## HfO2 (Pca21), Al on Hf's site next to N on O's site, in its lowest form at each charge
r2SCAN results
remark: not checked against measurements
transition level (+3/+1) above E_v: 1.15 eV
dε(+3/+1)/dP, referenced to the VBM: -3 meV/GPa
pressure derivative of the (+3/+1) level depth below the conduction-band minimum: 14 meV/GPa

## F on Se's site beside a vacancy of Se across the layer in free-standing monolayer 2H-WSe₂
r2SCAN+rVV10 results
remark: such values missed their lab check
donor level (+1/0) above E_v: 0.60 eV
donor level (+1/0) below E_c: 1.10 eV
charge-state transition energy E(+1/0) on the absolute vacuum scale: -4.74 eV
acceptor level (0/-1) above E_v: 1.52 eV
acceptor level (0/-1) below E_c: 0.18 eV
charge-state transition energy E(0/-1) on the absolute vacuum scale: -3.82 eV